With DD-PBE0 on HSE06 geometries, we obtain for a vacancy of O next to a vacancy of Zr in monoclinic ZrO2 (P21/c) (charge -1, spin 1/2, on the O site with 3 Zr at a mean 2.09 Å, about C1 symmetry) (remark: this charge is never the stable one) a total net spin on oxygen atoms of 1.02 electrons and a total net spin on zirconium atoms of -0.03 electrons.

Calculations on the titanium vacancy (VTi) in anatase (titanium dioxide) (charge -1, spin 1/2, about Cs symmetry) with r²SCAN on HSE06 geometries (remark: this charge is never the stable one; the state is in doubt) yield a total net spin on oxygen atoms of 1.02 electrons and a total net spin on titanium atoms of -0.02 electrons.

With r²SCAN on HSE06 geometries, we obtain for a vacancy–tin defect pair (VZn–SnZn) in ZnO (zinc oxide) (charge +2, spin 1, about Cs symmetry) a total net spin on oxygen atoms of 1.83 electrons, a total net spin on tin atoms of 0.00 electrons and a total net spin on zinc atoms of 0.17 electrons.

With r²SCAN on HSE06 geometries, we obtain for Se on O's site in α-quartz SiO2 (P3221) (charge -1, spin 1/2, about C1 symmetry) (remark: this charge is never the stable one) a total net spin on oxygen atoms of 0.28 electrons, a total net spin on selenium atoms of 0.22 electrons and a total net spin on silicon atoms of 0.50 electrons.

Calculations on interstitial O in cubic Y2O3 (Ia-3) (charge +1, spin 1/2, about C1 symmetry) with r²SCAN on HSE06 geometries yield a total net spin on oxygen atoms of 1.02 electrons and a total net spin on yttrium atoms of -0.02 electrons.

With HSE06, we obtain for the zirconium vacancy (VZr) in ZrSiO4 (zirconium silicate) (I41/amd) (charge +1, spin 1/2, about C1 symmetry) (remark: the state is in doubt) a total net spin on oxygen atoms of 1.01 electrons, a total net spin on silicon atoms of -0.01 electrons and a total net spin on zirconium atoms of -0.01 electrons.